crystal & space group & system & theory & near-Fermi-level density of states (DOS, window half-width ≈ 0.2 eV) [states/eV per atom] \\
\hline
tetragonal SrMg$_4$ & I4/m, #87 & (110)-oriented surface, slab thickness = 20.3 Å & rev-vdW-DF2 & 0.595 \\